Task: estimate the r2SCAN + SOC result for FeNiSi2 (Cm).
Answer: m_orb(Fe) for M ∥ b 0.012 Bohr magnetons, Fe orbital moment for magnetization along [0.71 0 1] 0.009 Bohr magnetons and Ni orbital moment for magnetization along [0.71 0 1] 0.002 Bohr magnetons